Calculated properties

At the GGA-PBEsol level, a free-standing 2D crystal of MoS2 shows a mean nearest-neighbour (NN) spacing of 2.391 Å, a thickness between the outermost atoms of 3.118 Å, a unit-cell edge length a of 3.140 Å and an average distance from the S site to its 3 nearest neighbors of 2.391 Å.
At the PBE+D3(BJ) level, ordered Sb2S0.5SeTe1.5 (space group Cm) (under biaxial strain of +2% in the (001) plane, other dimensions fixed) shows a mean nearest-neighbour (NN) spacing of 2.911 Å, a smallest first-neighbour distance of selenium of 2.783 Å and a longest Se–neighbour distance in the first coordination sphere of 3.018 Å.